Calculated properties

CH$_{2}$CHCH$_{2}$ on Mo(111) by r2SCAN+rVV10//rev-vdW-DF2 (remark: the same calculation in rev-vdW-DF2 missed its lab check) → E$_{f}$ (vs. CH$_{4}$(g), H$_{2}$(g)) 1.73 eV